First-principles data

We ran hybrid DFT (HSE06) on phosphorus replacing oxygen (site 1 of 3) in monoclinic CaGe2O5 (1 out of 20) and found that its lattice parameter a is 6.651 Å, its unit cell dimension b is 8.932 Å, its c-axis lattice parameter is 7.184 Å, its mean distance between the dopant and its 2 nearest neighbours is 2.247 Å and its relative change in volume per atom is 5.681 %.
When LaAu6 (C2/c) is calculated with DFT (r2SCAN), the lattice parameter a is 7.902 Å, the unit cell dimension b is 7.927 Å and the c-axis lattice parameter is 9.121 Å.
We ran DFT (r2SCAN) on germanium replacing antimony in In4P2AsSb (No. 115) (1 out of 4) and found that its lattice parameter a is 4.283 Å, its c-axis lattice parameter is 12.32 Å, its mean distance between the dopant and its 4 nearest neighbours is 2.639 Å and its relative change in volume per atom is -1.288 %.
When manganese replacing silver in stannite-type AZTS (1 out of 8) is calculated with DFT (r2SCAN), the lattice parameter a is 5.538 Å, the c-axis lattice parameter is 11.99 Å, the mean distance between the dopant and its 4 nearest neighbours is 2.427 Å and the relative change in volume per atom is 0.271 %.
We ran DFT (r2SCAN) on CuAlSSe (No. 9) and found that its lattice parameter a is 7.696 Å, its unit cell dimension b is 7.698 Å and its c-axis lattice parameter is 6.584 Å.
When Sc3Ru2Ga (No. 123) is calculated with DFT (r2SCAN), the lattice parameter a is 3.264 Å, the c-axis lattice parameter is 9.692 Å, the calculated density is 6.539 g/cm3, the mean nearest-neighbour distance is 2.775 Å and the minimum nearest-neighbour distance is 2.731 Å.
We ran hybrid DFT (HSE06) on B substituting for Si in β-Y2Si2O7 (C2/m) (1 in 6) and found that its lattice parameter a is 6.802 Å, its unit cell dimension b is 8.989 Å, its c-axis lattice parameter is 4.699 Å, its mean distance between the dopant and its 4 nearest neighbours is 1.489 Å and its relative change in volume per atom is -1.652 %.
When Hf3Zr2C3N2 (P1) is calculated with DFT (r2SCAN), the lattice parameter a is 3.268 Å, the unit cell dimension b is 3.269 Å and the c-axis lattice parameter is 13.49 Å.
We ran DFT (r2SCAN) on cadmium replacing scandium in KScTi2O6 (No. 15) (1 out of 4) and found that its lattice parameter a is 9.322 Å, its unit cell dimension b is 11.67 Å, its c-axis lattice parameter is 6.412 Å, its mean distance between the dopant and its 4 nearest neighbours is 2.133 Å and its relative change in volume per atom is 0.875 %.
When S substituting for P in Ga4PAsSb2 (I-4) (1 in 4) is calculated with DFT (r2SCAN), the lattice parameter a is 5.886 Å, the c-axis lattice parameter is 11.63 Å, the mean distance between the dopant and its 4 nearest neighbours is 2.477 Å and the relative change in volume per atom is 1.282 %.
We ran DFT (r2SCAN) on Te substituting for Sn in Sr2SnO4 (P42/ncm) (1 in 4) and found that its lattice parameter a is 5.851 Å, its c-axis lattice parameter is 12.49 Å, its mean distance between the dopant and its 6 nearest neighbours is 2.142 Å and its relative change in volume per atom is 2.651 %.
When TlCrF6 (R-3) is calculated with DFT (r2SCAN), the lattice parameter a is 5.075 Å and the c-axis lattice parameter is 14.28 Å.
When phosphorus replacing arsenic in SC16 gallium(III) arsenide (1 out of 16) is calculated with DFT (r2SCAN), the lattice parameter a is 6.948 Å, the mean distance between the dopant and its 4 nearest neighbours is 2.410 Å and the relative change in volume per atom is -0.666 %.
We ran DFT (r2SCAN) on nitrogen replacing carbon (site 1 of 2) in Hf4AlC3 (No. 194) (16.7% N-doped) and found that its lattice parameter a is 3.269 Å, its c-axis lattice parameter is 24.89 Å, its mean distance between the dopant and its 6 nearest neighbours is 2.318 Å and its relative change in volume per atom is -1.173 %.
When chlorine replacing tellurium (site 3 of 6) in MgCd2Te3 (No. 156) (1 out of 18) is calculated with DFT (r2SCAN), the lattice parameter a is 4.624 Å, the c-axis lattice parameter is 22.51 Å, the mean distance between the dopant and its 4 nearest neighbours is 2.818 Å and the relative change in volume per atom is -0.049 %.
When nickel replacing silver in PtAgCu2 (No. 123) (1 out of 8) is calculated with DFT (r2SCAN), the lattice parameter a is 2.791 Å, the c-axis lattice parameter is 7.017 Å, the mean distance between the dopant and its 12 nearest neighbours is 2.653 Å and the relative change in volume per atom is -1.414 %.
We ran DFT (r2SCAN) on vanadium replacing tungsten in tungsten dinitride (WN2) (No. 227) (25% V-doped) and found that its lattice parameter a is 8.433 Å, its mean distance between the dopant and its 4 nearest neighbours is 1.783 Å and its relative change in volume per atom is -2.487 %.
When hafnium replacing niobium in Ti2NbSn (No. 131) (1 out of 8) is calculated with DFT (r2SCAN), the lattice parameter a is 5.289 Å, the c-axis lattice parameter is 5.229 Å, the mean distance between the dopant and its 2 nearest neighbours is 2.724 Å and the relative change in volume per atom is 0.787 %.
When Bi substituting for Te (5-fold site) in Fr2Te3 (Cc) (1 in 18) is calculated with DFT-PBEsol, the lattice parameter a is 8.400 Å, the unit cell dimension b is 12.49 Å, the c-axis lattice parameter is 8.443 Å, the mean distance between the dopant and its 2 nearest neighbours is 2.918 Å and the relative change in volume per atom is 0.636 %.
We ran DFT (r2SCAN) on sodium replacing zirconium in zirconium disilicide (ZrSi2) (No. 15) (1 out of 10) and found that its lattice parameter a is 3.699 Å, its unit cell dimension b is 14.94 Å, its c-axis lattice parameter is 3.668 Å, its mean distance between the dopant and its 10 nearest neighbours is 2.830 Å and its relative change in volume per atom is 0.804 %.
When Sc2HfPt9 (No. 123) is calculated with DFT (r2SCAN), the lattice parameter a is 3.995 Å and the c-axis lattice parameter is 11.93 Å.
We ran DFT (r2SCAN) on K5CuSb2 (No. 166) and found that its lattice parameter a is 5.941 Å and its c-axis lattice parameter is 28.10 Å.
When Ba substituting for Cs in CsKPt2O4 (Pm) (1 in 4) is calculated with DFT (r2SCAN), the lattice parameter a is 4.961 Å, the unit cell dimension b is 6.057 Å, the c-axis lattice parameter is 6.319 Å, the mean distance between the dopant and its 9 nearest neighbours is 2.910 Å and the relative change in volume per atom is -4.007 %.
When Hf3ZrS4Se4 (No. 10) is calculated with r2SCAN+D3(BJ), the lattice parameter a is 6.409 Å, the unit cell dimension b is 3.700 Å and the c-axis lattice parameter is 12.18 Å.